Calculations on Br6K2MnV (P21/c) with r²SCAN+U+rVV10 yield a net moment of 0.80 μB per atom.
With DFT (r2SCAN), we obtain for Tl2BaP4O12 (I-4) an elastic constant (C16) of -2.6 GPa.